## AgZnInSe3 in Cm, (112) surface
r²SCAN+rVV10 results
surface energy: 0.49 J/m2

## A15 Nb3Sn, (310) slab
r²SCAN+rVV10 results
surface energy: 2.37 J/m2

## BaSnS3 in Pnma, (012) slab
r²SCAN+rVV10 results
surface energy: 0.59 J/m2

## FeCo4Ga in P3m1, (10-12) slab
r2SCAN results
surface energy: 2.13 J/m2

## AgCuHgGeS4 in I-4, (001) slab
r²SCAN+rVV10 results
surface energy: 0.47 J/m2

## Ba3Sn2 in R-3, (11-20) surface
r²SCAN+rVV10 results
surface energy: 0.58 J/m2

## CaLaPd4Si4 in P4/mmm, (104) slab
r2SCAN results
surface energy: 1.22 J/m2

## melilite-type Tm2Be2GeO7, (211) slab
r2SCAN results
remark: may be polar
surface energy: 1.56 J/m2

## Mg15PdHf8O32 in P1, (2-11) slab
r2SCAN results
surface energy: 0.97 J/m2

## Ta8Zn in I4/mmm, (100) slab
r2SCAN results
surface energy: 2.58 J/m2

## Nb4Mo3Ru in Pmmm, (001) surface
r2SCAN results
surface energy: 2.65 J/m2

## ZrTi4Be5 in P4/mmm, (001) slab
r2SCAN results
surface energy: 2.47 J/m2

## CoIr in P-6m2, (20-21) slab
r2SCAN results
surface energy: 2.55 J/m2

## CsI3 in Pnma, (010) surface
r²SCAN+rVV10 results
surface energy: 0.15 J/m2

## half-Heusler MnCoSb in F-43m, (210) slab
r2SCAN results
surface energy: 1.50 J/m2

## TaW8 in I4/mmm, (301) slab
r²SCAN+rVV10 results
surface energy: 3.86 J/m2

## fcc Ir in Fm-3m, (110) surface
r²SCAN+rVV10 results
surface energy: 3.60 J/m2

## Au3Pb2 in Fdd2, (331) slab
r²SCAN+rVV10 results
surface energy: 0.82 J/m2

## R-Nb2O5 in C2/m, (001) surface
r2SCAN results
surface energy: 0.62 J/m2

## Y2C in R-3m, (10-14) slab
LDA results
surface energy: 1.07 J/m2

## Sr3PbNiO6 in R-3c, (11-20) surface
r2SCAN results
surface energy: 0.93 J/m2

## HfPtZn2 in Fm-3m, (110) surface
r2SCAN results
surface energy: 1.38 J/m2

## MgZnO2 in P3m1, (10-10) surface
r2SCAN results
surface energy: 1.31 J/m2

## ZrMoSi in Pnma, (210) slab
r2SCAN results
surface energy: 2.24 J/m2